Simulation summary

tetragonal rutile tin(IV) oxide, substitutional Ni impurity at the Sn site, charge -2, spin 1, about D2h symmetry, nucleus: Ni with 6 O at 2.08 to 2.09 Å, part of the defect and with the most spin by HSE06 (remark: transition-metal guests' couplings missed their lab check; much of the isotropic part may be the PAW potential's error; the orbital term is left out, and may be large) => principal component of A(⁶¹Ni) with the smallest absolute value 65.7 MHz, intermediate-magnitude principal value of the ⁶¹Ni hyperfine tensor 74.0 MHz, ⁶¹Ni A-tensor principal value of greatest magnitude 80.3 MHz, core-polarization component of the isotropic ⁶¹Ni HFCC 88.6 MHz